formula; system; theory; remark; adsorption energy (negative if bound) [eV]
SiMe3(NEt2) adsorbed on Ru(0001), with a quarter layer of O in hcp hollows (2×2); intact molecule, surface coverage 0.99 nm^-2; r2SCAN+rVV10; not checked against measurements; -1.37